[detailed balance with unit sticking on RPBE//rev-vdW-DF2] CH₃CHCH₂ on the (111) surface of molybdenum (remark: the same calculation in rev-vdW-DF2 missed its lab check on binding energies): common logarithm of the desorption rate coefficient k_des in s⁻¹ at 200 °C = 11.8, common logarithm of the desorption rate coefficient k_des in s⁻¹ at 300 °C = 12.8, common logarithm of the desorption rate coefficient k_des in s⁻¹ at 400 °C = 13.4
[detailed balance with unit sticking on r²SCAN+rVV10//rev-vdW-DF2] (CH₃)₃CNH₂* on Si-terminated t-MoSi₂(112) (remark: the same calculation in rev-vdW-DF2 missed its lab check on binding energies): common logarithm of the desorption rate coefficient k_des in s⁻¹ at 200 °C = 2.2, common logarithm of the desorption rate coefficient k_des in s⁻¹ at 300 °C = 4.8, common logarithm of the desorption rate coefficient k_des in s⁻¹ at 400 °C = 6.5